At the r2SCAN level, a neutral In vacancy (site 1 of 4) in In4Ga3PAs6 (P1) (28-atom cell) shows an average nearest-neighbor outward relaxation at the defect site of -0.201 Å and a displacement d_max of the most displaced host atom of 0.443 Å.
At the r2SCAN level, Sr₄Pt₂Cd₆AlGa₇ (#121) (remark: doubtful: the cell and its end members may not have kept one structure) shows a mixing energy relative to Sr₂PtCd₃Ga₄ and Sr₂PtCd₃Al₄ in the P4̄m2 structure of 5.259 meV/atom.
At the r2SCAN level, Ba₂NiN₂ (#139) shows an atomic volume of 21.5 Å³/atom.
According to EAM (force field), Pd₂AuCu₃ (#123) has a single-crystal elastic constant C11 of 121.8 GPa, a single-crystal elastic constant C12 of 145.0 GPa, a single-crystal elastic constant C13 of 130.2 GPa, a single-crystal elastic constant C33 of 164.9 GPa and a single-crystal elastic constant C44 of 69.07 GPa.
At the HSE06 level, Mg₄Rh₈Al₃Si (#221) shows a theoretical bandgap energy of 0.00 eV.
According to WC, the (110) surface of SiN2 (Pa-3) (4.7 Å film) has an ionization energy of 5.11 eV.
At the HSE06+BSE level, a sheet of SiSe2 (P-4m2) (1 layer) shows a lowest direct exciton binding energy of 0.978 eV and an energy of the lowest optically active exciton of 1.633 eV.
According to HSE06, a Pt₄Pd₃Sb(100) slab (#139) (6.0 Å thick film) has a theoretical bandgap energy of 0.00 eV.
According to HSE06, an Au₅AgZn₄(110) slab (#123) (8.6 Å thick film) (remark: doubtful: it includes the strain energy of another functional's geometry) has a surface energy per unit area of 0.89 J/m2.
According to PBEsol, a (101̄0)-oriented film of GdPt₂In (~8 Å thick, outermost Gd replaced by Y) has a spin polarization P close to the Fermi level of 0.39 % and a largest atomic spin magnetic moment of 6.922 μB.
At the r2SCAN+rVV10 level, Cu(Au) in LaAu₂Ge₂ (#139) (sublattice concentration 1/10) shows a density of states within about 0.4 eV of the Fermi energy of 0.268 states/eV per atom.
At the GW (G0W0@r2SCAN) level, the (001) surface plane of CsBH₄ (cesium tetrahydroborate) (#216) (14.4 Å thick film) (remark: doubtful) shows a theoretical bandgap energy of 8.89 eV.
According to r2SCAN, Ni(Pd) in half-Heusler ZrPdGe (sublattice concentration 1/16) has a theoretical largest energy gap near the Fermi level of 0.684 eV and a theoretical HOMO-LUMO energy gap ΔEHL of 0.684 eV.
According to r2SCAN+SOC, Ca(Cu) in L12 PtCu₃ (sublattice concentration 1/24) has a density of states within about 0.4 eV of the Fermi energy of 0.371 states/eV per atom.
According to HSE06, the (100) surface of La2YNi2B2N3 (I4/mmm) (7.3 Å film) has a density of states within about 0.2 eV of the Fermi energy of 0.338 states/eV per atom.
According to PBEsol, HoAu₂Si₂ (#139) has a density of states within about 0.2 eV of the Fermi energy of 1.274 states/eV per atom, a spin polarization P close to the Fermi level of -79.84 % and a largest atomic spin magnetic moment of 3.565 μB.
At the r2SCAN level, F(O) in BNbO₄ (#216) (sublattice concentration 1/16) shows a net spin magnetisation per cell of 1 μB and a largest atomic spin magnetic moment of 0.151 μB.
According to LDA, an Y₂CuSe(100) slab (#63) (15.4 Å thick film) has a workfunction of 3.16 eV.
According to PBEsol, Sb(Sn) (next to 12 Nb) in Ta₂Nb₁₀Sn₃As (#47) (sublattice concentration 1/6) has a substitution energy of -0.48 eV.
According to PBEsol+DMFT, β-dialuminium titanium pentaoxide (#63) has a long-time d-shell moment in the paramagnet (maximum over sites) of 0.000 μB and a max. instantaneous d moment of 1.172 μB.
According to r2SCAN, NaCN (sodium cyanide) (#62) has an enthalpy of formation of -0.30 eV atom⁻¹. As measured, NaCN (Fm-3m) has a formation enthalpy of -87.5 kJ/mol (298 K).
According to PBEsol, a TiVCrMn(110) slab (#216) (6.2 Å thick film) (remark: doubtful) has a density of states within about 0.2 eV of the Fermi energy of 1.278 states/eV per atom, a spin polarization P close to the Fermi level of -15.23 % and a largest atomic spin magnetic moment of 1.512 μB.
At the MS-B86bl level, ScTi₂PtN (#140) shows a density of states within about 0.4 eV of the Fermi energy of 0.522 states/eV per atom.
At the HSE03 level, a (100) film of LaRhPdSbAs (about 9 Å thick (on the ordered crystal's own axes), with Ni for the outermost Rh) shows a workfunction of 4.10 eV.
At the r2SCAN level, a Zn₅SSe₂Te₂(100) slab (#119) (8.2 Å thick film) shows a surface energy per unit area of 0.36 J/m2.
At the PBEsol level, Pb₈Sn₂S₅Te₅ (#1) shows a unit cell dimension a of 4.340 Å, a cell length b of 8.633 Å and a c-axis lattice parameter of 16.25 Å.
At the HSE06 level, the (110) surface of Nb5W3 (P4/mmm) (11.4 Å film) shows a theoretical bandgap energy of 0.00 eV.
According to mBEEF, α-dilithium oxide has a theoretical minimum vertical band gap of 6.544 eV.
According to WC, MgAu8Al2 (C2/m) (remark: doubtful: it includes the strain energy of another functional's geometry) has an enthalpy of formation of -0.35 eV atom⁻¹.
At the LDA level, the (110) surface of Ti2NbCo (P4/mmm) (8.5 Å film) (remark: doubtful: it includes the strain energy of another functional's geometry) shows a surface energy per unit area of 2.26 J/m2.
At the PBEsol level, Ba₄GeTeBr₂ (#10) shows an atomic volume of 38.8 Å³/atom.
At the r2SCAN+SOC level, neutral V(Ru) in Nb₃Ru (#223) (32 atoms per supercell) shows a density of states within about 0.4 eV of the Fermi energy of 0.805 states/eV per atom.